Computed values

Within PBE0-D3(BJ)//ωB97X-D3(BJ), the reactant complex of the gas-phase abstraction Al(CH3CH(CH3)O)(CH3)2 + CH3 → Al(CH3C(CH3)O)(CH3)2 + CH4 (2S+1 = 2) (remark: not checked against measurements) is found to have an enthalpy relative to the separated reactants at 298 K of -27.4 kJ mol⁻¹.

Within PBE0-D3(BJ)//ωB97X-D3(BJ), the product complex of the gas-phase ligand exchange Ir(EtCp)(chd) + Al(CH3)3 → Ir(CH3)(chd) + Al(EtCp)(CH3)2 (singlet; chd: 1,3-cyclohexadiene) (remark: not checked against measurements) is found to have an enthalpy relative to the separated reactants at 298 K of 19.5 kJ mol⁻¹.

the reactant complex of the gas-phase oxidative addition Ru(CH2CHCH2)2 + SiH2Cl2 → RuH(CH2CHCH2)2(SiHCl2) (singlet) was studied in r2SCAN-D4//ωB97X-D3(BJ) (remark: not checked against measurements), where its enthalpy relative to the separated reactants at 298 K equals -112.9 kJ mol⁻¹.

the pre-reactive complex for the silylation reaction RhCl(CO)₂ + SiHCl₃ → Rh(SiCl₃)(CO)₂ + HCl in the gas phase (singlet state) was studied in r2SCAN-D4//ωB97X-D3(BJ) (remark: not checked against measurements), where its enthalpy relative to the separated reactants at 298 K equals -57.1 kJ mol⁻¹.

Within PBE0-D3(BJ)//ωB97X-D3(BJ), an intermediate in the gas-phase ligand metathesis NbI₅ + Al(CH₃)₃ → Nb(CH₃)I₄ + Al(CH₃)₂I (spin singlet, original and newly formed bonds coexisting) (remark: not checked against measurements) is found to have an enthalpy relative to the separated reactants at 298 K of -60.8 kJ mol⁻¹.

an intermediate of the gas-phase ligand exchange TiF4 + Al(N(CH3)2)3 → Ti(N(CH3)2)F3 + Al(N(CH3)2)2F (spin singlet, original and newly formed bonds coexisting) was studied in PW6B95-D3(BJ)//ωB97X-D3(BJ) (remark: not checked against measurements), where its enthalpy relative to the separated reactants at 298 K equals -182.4 kJ mol⁻¹.

an intermediate in the gas-phase ligand metathesis ScCl₃ + Al(C₂H₅)₃ → Sc(C₂H₅)Cl₂ + Al(C₂H₅)₂Cl (spin singlet, original and newly formed bonds coexisting) was studied in PBE0-D3(BJ)//ωB97X-D3(BJ) (remark: not checked against measurements), where its enthalpy relative to the separated reactants at 298 K equals -157.4 kJ mol⁻¹.

the reactant-side complex (gas-phase addition, MoO₂F₂ + CH₃OH → MoO(CH₃O)(OH)F₂) (singlet state) was studied in ωB97M-V//ωB97X-D3(BJ) (remark: not checked against measurements), where its enthalpy relative to the separated reactants at 298 K equals -60.8 kJ mol⁻¹.

the product complex for the gas-phase ligand-exchange reaction NbI₅ + AlH₃ → NbHI₄ + AlH₂I (singlet state) was studied in r2SCAN-D4//ωB97X-D3(BJ) (remark: not checked against measurements), where its enthalpy relative to the separated reactants at 298 K equals -173.9 kJ mol⁻¹.

the reactant complex of the gas-phase ligand exchange Ta(CH3)3Cl2 + Si2H6 → TaH(CH3)3Cl + SiH3SiH2Cl (singlet) was studied in r2SCAN-D4//ωB97X-D3(BJ) (remark: not checked against measurements), where its enthalpy relative to the separated reactants at 298 K equals -5.3 kJ mol⁻¹.

the pre-reaction complex of the gas-phase ligand exchange GeCl₄ + Al(C₂H₅)₃ → GeCl₃CH₂CH₃ + Al(C₂H₅)₂Cl (singlet state) was studied in ωB97M-V//ωB97X-D3(BJ) (remark: not checked against measurements), where its enthalpy relative to the separated reactants at 298 K equals -24.8 kJ mol⁻¹.

Within ωB97M-V//ωB97X-D3(BJ), an intermediate of the gas-phase silylation WH2Cp2 + SiH4 → WH2(SiH3)Cp + CpH (singlet, whose only reacting bonds are the old W-C and the new W-Si) (remark: not checked against measurements; strong spin-orbit coupling is left out) is found to have an enthalpy relative to the separated reactants at 298 K of 93.0 kJ mol⁻¹.

Within r2SCAN-D4//ωB97X-D3(BJ), the reactant complex of the gas-phase reaction MoH2Cp2 + SiH3OSiOSiH3 → MoH(SiH(OSiH3)2)Cp2 (singlet; second reactant: a molecular model of a twofold Si, which is a silylene; surface modeled: silica) (remark: not checked against measurements) is found to have an enthalpy relative to the separated reactants at 298 K of -46.0 kJ mol⁻¹.

the reactant complex of the gas-phase ligand exchange NbH3Cp2 + Al(CH3)3 → NbH2(CH3)Cp2 + AlH(CH3)2 (singlet state) was studied in ωB97M-V//ωB97X-D3(BJ) (remark: not checked against measurements), where its enthalpy relative to the separated reactants at 298 K equals -68.1 kJ mol⁻¹.

Within r2SCAN-D4//ωB97X-D3(BJ), an intermediate in the gas-phase ligand metathesis Rh(CH₂CHCH₂)₃ + AlCl₃ → Rh(CH₂CHCH₂)₂Cl + Al(CH₂CHCH₂)Cl₂ (spin singlet, original and newly formed bonds coexisting) (remark: not checked against measurements) is found to have an enthalpy relative to the separated reactants at 298 K of -93.8 kJ mol⁻¹.

Within PW6B95-D3(BJ)//ωB97X-D3(BJ), the reactant complex of the gas-phase reaction HfCp2Cl2 + SiH3OH → Hf(OSiH3)CpCl2 + CpH (singlet; second reactant: a molecular model of a lone silanol, in its smallest model; surface modeled: silica) (remark: not checked against measurements) is found to have an enthalpy relative to the separated reactants at 298 K of -28.3 kJ mol⁻¹.